First-principles data

r2SCAN run on zircon lutetium orthovanadate, +2.4% uniaxial strain along [001], other dimensions held finished: static permittivity = 13